Computed values

Crystal; Case; Theory; Remark; Transition level ε(+/0) measured down from the CBM [eV]; Transition level ε(0/-) measured down from the CBM [eV]; Transition level ε(+/0) measured from the VBM [eV]; Transition level ε(0/-) measured from the VBM [eV]
N_O defect in melt-quenched amorphous InGaZnO4 (quench rate: 270 K/ps); at an O site originally bonded to Ga at 1.84 Å, Zn at 1.98 Å, Zn at 2.15 Å, In at 2.20 Å; HISS; "a learned potential made the glass; not checked against measurements, and a related check on crystals missed; a single hole may be bound too weakly; one site in one model"; 1.93; 1.38; 1.49; 2.04